Calculated properties

ordered MoS₁.₅Te₀.₅ (P2/m) | PET-OMat-S+D3(BJ) (machine-learned potential) | lowest zone-center optical phonon frequency (negative if imaginary): 21.99 cm^-1
VTa2NbC4 (R-3m) | PBEsol | lowest zone-center optical phonon frequency (negative if imaginary): 99.47 cm^-1
Pb₄GeSe₅ (I4) | PBEsol | lowest zone-center optical phonon frequency (negative if imaginary): 24.55 cm^-1
ordered ScSe₀.₈S₀.₂ (Immm) | PBEsol | lowest zone-center optical phonon frequency (negative if imaginary): 66.54 cm^-1
Pt₂PdIn₄ (R3̄m) | PBEsol | lowest zone-center optical phonon frequency (negative if imaginary): 63.64 cm^-1
Ti₂PtNiAl₂ (P6̄m2) | MACE-MPA-0 (machine-learned potential) | lowest zone-center optical phonon frequency (negative if imaginary): 70.04 cm^-1
MgIr2Zn6 (R-3m) | PBEsol | lowest zone-center optical phonon frequency (negative if imaginary): 27.70 cm^-1
AgGaSTe (Cc) | MACE-MPA-0 (machine-learned potential) | lowest zone-center optical phonon frequency (negative if imaginary): 33.79 cm^-1
Au₈In (C2/m) | PET-MAD-S 1.6 (machine-learned potential) | lowest zone-center optical phonon frequency (negative if imaginary): 51.31 cm^-1
Mn₂Ni₄Zn₃ (C2/m) | MACE-MPA-0 (machine-learned potential) | lowest zone-center optical phonon frequency (negative if imaginary): 99.97 cm^-1
ordered ZnSe₀.₅Te₀.₅ (I4̄2d) | Stillinger-Weber (force field) | lowest zone-center optical phonon frequency (negative if imaginary): 102.7 cm^-1
Bi₄Sb₂S₂Te₇ (P1) | PET-OMat-S+D3(BJ) (machine-learned potential) | lowest zone-center optical phonon frequency (negative if imaginary): 31.43 cm^-1
MgB₂F₈ (C2/m) | rVV10 | lowest zone-center optical phonon frequency (negative if imaginary): 37.50 cm^-1
Pb₃ZnSTe₃ (Amm2) | PET-OMat-S (machine-learned potential) | lowest zone-center optical phonon frequency (negative if imaginary): 28.97 cm^-1
ordered Hg₀.₄Zn₀.₆Se₀.₆Te₀.₄ (Cm) | PET-OMAD-S (machine-learned potential) | lowest zone-center optical phonon frequency (negative if imaginary): 21.71 cm^-1
Sc₃Pt₂Ga₃ (P6̄2m) | PBEsol | lowest zone-center optical phonon frequency (negative if imaginary): 81.15 cm^-1
Co₃Ga₂ (P4/mmm) | r2SCAN (remark: doubtful) | lowest zone-center optical phonon frequency (negative if imaginary): 82.03 cm^-1
double perovskite La₂NiPtO₆ | MACE-MPA-0 (machine-learned potential) | lowest zone-center optical phonon frequency (negative if imaginary): 72.07 cm^-1
BaPdO₃ (C2/m) | PBEsol | lowest zone-center optical phonon frequency (negative if imaginary): 54.48 cm^-1
Fe2CoNi (R3m) | MACE-MPA-0 (machine-learned potential) | lowest zone-center optical phonon frequency (negative if imaginary): 73.47 cm^-1
Cs₂TlMnCl₆ (Fm3̄m) | PET-OMat-S (machine-learned potential) | lowest zone-center optical phonon frequency (negative if imaginary): 18.21 cm^-1
ordered Mg₀.₄Cd₀.₂Zn₀.₄S (I4̄m2) | MACE-MPA-0 (machine-learned potential) | lowest zone-center optical phonon frequency (negative if imaginary): 44.47 cm^-1
B2NP (Pmc21) | PET-OMAD-S (machine-learned potential) | lowest zone-center optical phonon frequency (negative if imaginary): 250.3 cm^-1
MgWO₄ (C2/c) | PET-OMat-S+D3(BJ) (machine-learned potential) | lowest zone-center optical phonon frequency (negative if imaginary): 89.16 cm^-1